Computed values

At the optB88-vdW//rev-vdW-DF2 level, the surface reaction N2O_ads → N2_ads + O_ads on Ir(111) with 7.8 × 10¹⁴ cm⁻² of preadsorbed CO (1.03 nm² cell) (remark: the same calculation in rev-vdW-DF2 missed its lab check on clean surfaces' barriers; the top lies below the separated reactants or products) shows a reverse activation barrier from the separately adsorbed products of 2.06 eV, an energy of the transition state relative to the gas-phase reactant of -0.22 eV and an energy of the transition state less that on the clean surface, both relative to the gas of 0.35 eV.
At the optB88-vdW//rev-vdW-DF2 level, H* release from Mo((CH3)3CN)2(N(CH3)2)2* to form Mo((CH3)3CN)2(CH3NCH2)(N(CH3)2)* on Mo(110) bearing a coadsorbed B layer of 24.0 atoms per nm² (1.75 nm² cell) (remark: the same calculation in rev-vdW-DF2 missed its lab check on clean surfaces' barriers; the search may have missed a lower arrangement of the layer; the products may have a lower form, or attract) shows a reverse activation barrier from the separately adsorbed products of 0.93 eV.
According to optB88-vdW//rev-vdW-DF2, the elementary step N2H4* → NH2NH* + H* on CH2CHCH2-covered Rh(211) with 2.8 preadsorbed CH2CHCH2 per nm² (surface cell area 1.07 nm²) (remark: the same calculation in rev-vdW-DF2 missed its lab check on clean surfaces' barriers; the layer rearranges into a higher form than its reference, and a lower one may exist) has a reverse activation barrier from the separately adsorbed products of 0.91 eV.
According to optB88-vdW//rev-vdW-DF2, the reaction SiH4* + I* → SiH3* + HI* on Si-terminated NbSi2(10-12) precovered with 5.2 I per nm² (1.53 nm² cell) (remark: the same calculation in rev-vdW-DF2 missed its lab check on clean surfaces' barriers; the layer rearranges into a higher form than its reference, and a lower one may exist; an adsorbed state may be short-lived; the barrier may be too high, as the path starts above the reactants' lowest state) has a reverse activation barrier from the separately adsorbed products of 1.77 eV.
At the rev-vdW-DF2 level, the reaction SiH2I2* → SiH2I* + I* on Si-terminated tetragonal MoSi2(112) precovered with 1.8 C6H6 per nm² (1.65 nm² cell) (remark: this method missed its lab check on clean surfaces' barriers; an adsorbed state may be short-lived) shows a reverse activation barrier from the separately adsorbed products of 1.49 eV.
At the optB88-vdW//rev-vdW-DF2 level, the surface reaction Si2H6* → SiH3SiH2* + H* over CoSi(100) (Co/Si termination) at an iPr-amd coverage of 1.3 per nm² (1.56 nm² cell, iPr-amd: N,N'-diisopropylacetamidinate) (remark: the same calculation in rev-vdW-DF2 missed its lab check on clean surfaces' barriers) shows a reverse activation barrier from the separately adsorbed products of 1.07 eV and an energy of the transition state relative to the gas-phase reactant of -1.54 eV.
According to optB88-vdW//rev-vdW-DF2, the cleavage of adsorbed SiH2I2 to adsorbed SiHI2 plus adsorbed H on Ni/Si-terminated NiSi(111) precovered to 1.9 dmap per nm² (1.54 nm² cell, dmap: 1-dimethylamino-2-propoxide) (remark: the same calculation in rev-vdW-DF2 missed its lab check on clean surfaces' barriers; the layer rearranges into a lower form than its reference; the layer has a lower arrangement that the search missed) has a reverse activation barrier from the separately adsorbed products of 1.24 eV.
According to optB88-vdW//rev-vdW-DF2, the reaction H2O* + O* → 2 OH* on Si-terminated Mo3Si(110) precovered with 11.8 O per nm² (1.35 nm² cell) (remark: the same calculation in rev-vdW-DF2 missed its lab check on clean surfaces' barriers; the surface itself rearranges; the layer has a lower arrangement that the search missed; the layer rearranges into a higher form than its reference, and a lower one may exist; the top lies below the separated reactants or products) has a reverse activation barrier from the separately adsorbed products of 1.21 eV.